With r²SCAN, we obtain for substitutional magnesium on the cobalt site in Heusler AlCo2Nb (Fm-3m, cubic) (1-in-16 replacement) an a-axis length of 5.963 Å, an avg. dopant–NN distance (8 neighbors) of 2.655 Å and a ΔV/V (per-atom volumes) of 1.665 %.